Calculated properties

Crystal  Space group  Case  Method  Remark  Result
amorphous In-Ga-Zn-O (In:Ga:Zn = 1:4:1)  -  Ga atom (neighbours O at 1.84, 1.85 and 1.85 Å; nearest metal Ga at 3.06 Å; 1.69 Å from the defect) with the most spin in its sphere at an O vacancy with one H 4.3 Å away (charge 0; as H on metal; the missing O was bonded to 3 Ga; the metals nearest to the vacant site are Ga at 1.7 Å, Zn at 2.0 Å, In at 2.1 Å, Ga at 3.1 Å and Zn at 3.4 Å)  r2SCAN  a learned potential made the glass; this form is never the stable one in HSE06  s-orbital spin population in the atom's PAW sphere 0.094 electrons; p component of the local spin magnetization in the PAW sphere 0.107 electrons; d component of the site-projected spin magnetisation (PAW sphere) 0.007 electrons
gas-phase dissociation Mo(CO)5(SMe2) → Mo(CO)4(SMe2) + CO  -  -  ωB97M-V//ωB97X-D3(BJ)  not checked against measurements  0 K bond dissociation energy 1.47 eV
(001)-oriented anatase TiO2 after surface hydroxylation (4.7 × 10¹⁴ terminal OH groups/cm²)  -  C atom (in C11H19O2Ti; bonded to 3 H and O) of the adsorbed product of the step O-Ti(C5Me5)(OMe)2* + H2O → O-Ti(C5Me5)(OH)(OMe)* + MeOH (earlier: Ti(C5Me5)(OMe)3 binds at O-H and loses OMe as MeOH), coverage = 0.78/nm2  HSE06 ΔSCF on r2SCAN+rVV10 geometries  not checked against measurements; the real surface's full reconstruction is left out; the product may have lower forms  core-level C 1s binding-energy shift (relative to C bonded to 3 H and O in gaseous Ti(C5Me5)(OMe)3) 0.36 eV
fluorinated α-Al2O3 (0001) surface with an F coverage of 10.2 nm⁻²  -  ligand transfer F* + Si(CH3)3(NMe2) → NMe2* + SiF(CH3)3, which hands NMe2 to a top Al atom (originally bonded to 2 O and 2 F), 1.37 nm² supercell  r2SCAN+rVV10  the starting site has a lower form  r(N-Al) at the TS, bond formed 1.84 Å; r(Si-F) at the TS, bond formed 1.80 Å; r(Si-N) at the TS, bond broken 2.50 Å; r(F-Al) at the TS, bond broken 1.85 Å; lower bound on the imaginary-mode wavenumber of the transition state 118 cm^-1
dissociation step C2(a) → 2 C(a) on Ni2Al3(10-11) with an outermost Al layer  -  -  rev-vdW-DF2  the saddle has no imaginary mode on a rigid slab; a much lower path may exist  d(C–C) at the saddle point for the bond being cleaved 2.25 Å; total net Bader charge of the adsorbed species in the TS geometry -4.53 e; zero-point energy correction to the forward activation energy -0.04 eV
diamond cubic Si  -  Fe_i–Au_Si complex, charge state 0, total spin 3/2, point group approx. Cs  DD-PBE0 on HSE06 geometries  -  sum of Au atomic spin populations 0.01 electrons; sum of Fe atomic spin populations 2.52 electrons; sum of Si atomic spin populations 0.47 electrons
beta-Ga2O3  C2/m  Fe on Ga's site next to Ge on Ga's site, charge +1, spin 5/2, on the Ga site with 4 O at a mean 1.84 Å and the Ga site with 6 O at a mean 2.00 Å, about C1 symmetry, nucleus: Ge with 4 O at 1.75 to 1.77 Å, part of the defect, 3.51 Å from the atom with the most spin  HSE06  -  N↑ − N↓ in the atom's Voronoi cell 0.003 electrons; s-orbital spin population in the atom's PAW sphere 0.001 electrons; integrated p spin density inside the atomic PAW sphere 0.001 electrons; Nd↑ − Nd↓ in the atom's PAW sphere 0.001 electrons
gaseous SiH(NEt2)2  -  name: bis(diethylamido)hydridosilicon  G0W0@ωB97X-D3(BJ)//ωB97X-D3(BJ)  not checked against measurements  electron binding energy of occupied level 25, numbered downward from the highest with degenerate levels taken together 24.2 eV; electron binding energy of occupied level 26, numbered downward from the highest with degenerate levels taken together 27.5 eV